formula	space group	functional	bulk modulus [GPa]
Ba2CN2Br2	C2/m	PBEsol	36
CaAg2Ga	R-3m	PET-OMat-S (machine-learned potential)	38
MnNi6Ga	P-6m2	PET-OMat-S (machine-learned potential)	164
Li2CaY3S6	C2/m	HSE06	60
MoRu2Ni2	Fmm2	PBEsol	280
Ni5GeAs2	Immm	PET-OMat-S (machine-learned potential)	156
MgCd4Se2Te3	R3m	PET-MAD-S 1.6 (machine-learned potential)	40
LaScO3 (lanthanum scandate)	R-3	PBEsol	136
Ca4Po3Te	Pm-3m	GAM	29
W2MoN3	P-6m2	PET-MAD-S 1.6 (machine-learned potential)	320
Ag4CuIn3	P3m1	PBEsol	88
Ga2TeSe	P2/m	PET-MAD-S 1.6+D3(BJ) (machine-learned potential)	29
Mo2Cr3C2	C2/m	PBEsol	327
Ta6AgAu3	Amm2	SevenNet-l3i5 (machine-learned potential)	174
Cs4Pb4I9Br3	Pm	PET-MAD-S 1.6 (machine-learned potential)	13
TaAu4	I4/mmm	PET-MAD-S 1.6 (machine-learned potential)	134